Calculated properties

[hybrid DFT (HSE06)] trigonal SnRbCsF₆ (space group P312): atomic volume = 24.2 Å3/atom